Formula & Space group & Functional & Debye temperature (elastic) [K] \\
\hline
Si3GeSn2 & I-4m2 & DFT-PBEsol & 352.8 \\